Calculated properties

crystal & system & functional & remark & height of the zone-center valley above the bottom of the conduction band in the pure host [eV] & doping-induced shift of the Γ valley relative to the conduction band edge [eV] & position of the conduction band's Δ minimum (k = 0.81 ΓX) with respect to Ec before doping [eV] & doped-minus-undoped energy of the conduction valley at fraction 0.81 along Γ–X, each referenced to its own band edge [eV] \\
\hline
germanium (space group Fd-3m) substitutionally doped with boron to 6.8×10²⁰ atoms/cm³ (1.56 atomic percent) & periodic array of neutral dopants, at the undoped r2SCAN lattice, no spin-orbit coupling, conduction band edge taken at L & TASK on r2SCAN geometries & not checked against measurements & -0.077 & -0.004 & 0.439 & 0.012 \\